Simulation summary

A surface Ga atom (bonded to 5 O, and to O of the adsorbate; 1.8 Å below the adsorbate-free surface's top heavy atom) beside the adsorbed product of the step O-GaMe2* + O3 → O-GaMe(OOOMe)* (earlier: GaMe3 binds at O-H and loses Me as CH4) on hydroxylated β-Ga2O3(010), with 5.8 terminal OH and 5.8 bridging OH per nm² (coverage 0.73 per nm²) was studied in HSE06 ΔSCF on r2SCAN+rVV10 geometries (remark: its lab check passed, but had no case like this; its calibration, in a metal, may not carry over; the product may have lower forms), where its E_B(Ga 2p3/2) (adsorbate-free surface E_vac = 0, calibrated to one experimental line) equals 1122.51 eV. A surface Ga atom (bonded to 3 N, and to O of the adsorbate; level with the adsorbate-free surface's top heavy atom) beside intact adsorbed AlMe2(OiPr) on bare GaN(10-10) surface (coverage = 1.01/nm2) was studied in PBEsol ΔSCF on r2SCAN+rVV10 geometries (remark: its lab check passed, but had no case like this; its calibration, in a metal, may not carry over; at best metastable, as a reacted form is lower), where its E_B(Ga 2p3/2) (adsorbate-free surface E_vac = 0, calibrated to one experimental line) equals 1121.64 eV. Within PBEsol ΔSCF on r2SCAN+rVV10 geometries, a Ga atom (in C2H6GaO; bonded to O and C, and to 2 O of the surface) of the adsorbed product of the step O-GaEt2* + H2O → O-GaEt(OH)* + C2H6 (earlier: GaEt3 binds at O-H and loses Et as C2H6) on amorphous InGaZnO4 with 6.9 OH groups/nm² (coverage = 0.86/nm2) (remark: its lab check passed, but had no case like this; one small patch, and a learned potential made the glass; the surface is metastable, as it has a lower form; its calibration, in a metal, may not carry over; the product may have lower forms) is found to have an E_B(Ga 2p3/2) (adsorbate-free surface E_vac = 0, calibrated to one experimental line) of 1121.86 eV.